Simulation summary

At the r²SCAN level, the (100) surface of La2RhAu intermetallic (#38) (terminated by half a layer of LaRh, with LaAu beneath) shows a surface energy σ of 0.96 J/m². According to r²SCAN, the (101) surface of MgSi2B12 (#62) (B-terminated, with SiB3, Mg, 2 B, 2 B, B, SiB3, Mg, 3 B, Si, B, 2 B, 2 B, 3 B and Si beneath, from the bulk band edges) has a VBM depth below vacuum of 5.05 eV. According to HSE06, interstitial H in RuTe2 (Pa-3) has an E(+1/0) - E_VBM of 0.74 eV and an E_CBM - E(+1/0) of 0.00 eV. According to r2SCAN with HSE06 band edges, a S vacancy (VS) in neodymium copper sulfide (NdCuS2) (#14) (site 4e at 0.41 0.12 0.72, in the growth that favours it most) has a formation energy E_f of the defect with charge +2 for a Fermi level at the top of the valence band of 0.61 eV, a formation energy E_f of the defect with charge +1 for a Fermi level at the top of the valence band of 1.80 eV, a formation energy E_f of the defect with charge 0 for a Fermi level at the top of the valence band of 2.65 eV, a formation energy E_f of the defect with charge -1 for a Fermi level at the top of the valence band of 4.54 eV and a formation energy E_f of the defect with charge -2 for a Fermi level at the top of the valence band of 6.55 eV. At the r2SCAN with HSE06 band edges level, a Mg vacancy (VMg) in ZnMg2SeS2 (#36) (in the growth that favours it most) shows a formation energy E_f of the defect with charge +4 for a Fermi level at the top of the valence band of 1.43 eV, a formation energy E_f of the defect with charge +3 for a Fermi level at the top of the valence band of 0.80 eV, a formation energy E_f of the defect with charge +2 for a Fermi level at the top of the valence band of 0.60 eV, a formation energy E_f of the defect with charge +1 for a Fermi level at the top of the valence band of 2.14 eV, a formation energy E_f of the defect with charge 0 for a Fermi level at the top of the valence band of 2.77 eV and a formation energy E_f of the defect with charge -1 for a Fermi level at the top of the valence band of 3.59 eV. At the HSE06 level, a S vacancy (VS) in strontium yttrium silver sulfide (SrYAgS3) (#62) (site 4c at 0.12 0.25 0.87) (remark: further charges may be stable) shows an E(+2/0) - E_VBM of 0.72 eV and an E_CBM - E(+2/0) of 1.67 eV. At the r2SCAN with HSE06 band edges level, Si on N's site in Ba(N3)2 (P21/m) (site 2e at 0.35 0.25 0.89, in equilibrium with the phases into which the crystal would decompose) (remark: further charges may be stable) shows a formation energy with the Fermi level at midgap of 5.18 eV. At the r2SCAN+rVV10 with HSE06 band edges level, an Y dopant on a Cd site (YCd) in cadmium sulphide (#186) (site 2a at 0 0 0, in the growth that favours it most) shows a formation energy E_f of the defect with charge +1 for a Fermi level at the top of the valence band of -0.83 eV and a formation energy E_f of the defect with charge 0 for a Fermi level at the top of the valence band of 1.33 eV.